When a Sb substitutional on Te in HfTeH$_2$ (R3m, #160) (1 of 16 replaced) is calculated with DFT (r2SCAN) (remark: doubtful), the substitution energy is 1.3 eV.